Simulation summary

According to PBE+U, HgZnS₂ [P6₃mc] (external pressure of 1.5 GPa) has a theoretical band gap of 0.57 eV.
According to DFT-r2SCAN, CuCdSn₂O₄ [Amm2] (remark: doubtful: so small a gap may close between the k-points) has a theoretical band gap of 0.08 eV.
As measured, unstrained AlP (F-43m) has a band gap of 2.45 eV (300 K). At the B3LYP level, zinc-blende AlP [F-43m] (+1.6% uniaxial strain along [110], other dimensions held) shows a theoretical band gap of 2.90 eV.
When GaP0.5As0.5 (alloy, F-43m) is measured, the band gap is 2.05 eV. At the PBE+D3(BJ) level, CuAu-ordered Ga₂PAs shows a theoretical band gap of 1.07 eV.
At the DFT-HSE06 level, Ti₂Si₃C₅ [P3m1] (+0.5% uniaxial deformation along [0001]) shows a theoretical band gap of 1.93 eV.
At the DFT (LDA) level, CdGa₂As₂ [Cmmm] shows a theoretical band gap of 0.00 eV.
According to DFT (LDA), Bi₂Se [P3̄m1] (+2.4% (101̄0) biaxial strain) has a theoretical band gap of 0.00 eV.
When ZrNi (CrB type, Cmcm) at ambient pressure is measured, the band gap is 0 eV (a metal, no gap). At the DFT (LDA) level, B33 ZrNi [Cmcm] (external pressure of 15 GPa) shows a theoretical band gap of 0.00 eV.